Calculated properties

* HfGe$_2$–GaAs(110) interface: r²SCAN interface energy 0.693 J m⁻²
* Ba–Ge(110) interface: r²SCAN interface energy -1.33 J m⁻²
* Ag–In$_2$AsP(110) interface: r²SCAN interface energy 0.746 J m⁻²
* Y$_5$Ge$_3$–Si(001) interface: r²SCAN interface energy 0.328 J m⁻²